{"formula": "HfVTi2S8", "sg": "P3m1", "xc": "rVV10", "volume per atom [Å^3/atom]": 20.0}
{"formula": "antiperovskite Mn3CuN", "sg": "Pm-3m", "xc": "DFT-PBEsol", "remark": "not the ground state", "volume per atom [Å^3/atom]": 10.3}
{"formula": "ordered In0.5Al0.5P", "sg": "I-42d", "xc": "DFT-PBEsol", "volume per atom [Å^3/atom]": 22.7}
{"formula": "ordered InP0.75As0.25", "sg": "P3m1", "xc": "r2SCAN+SOC", "volume per atom [Å^3/atom]": 26.4}
{"formula": "ZnAl4As4S", "sg": "R3m", "case": "+2.4% biaxial strain in the (0001) plane", "xc": "PET-OMat-S (machine-learned potential)", "volume per atom [Å^3/atom]": 23.8}
{"formula": "Hf4SiC2As", "sg": "P-6m2", "xc": "DFT-PBEsol", "volume per atom [Å^3/atom]": 15.3}
{"formula": "In2CuGa3O6", "sg": "C2/m", "case": "-3% biaxial strain in the (001) plane", "xc": "DFT-PBEsol", "volume per atom [Å^3/atom]": 11.6}
{"formula": "ordered Ba0.5Ca0.5Se", "sg": "P63/mmc", "xc": "N12", "volume per atom [Å^3/atom]": 30.0}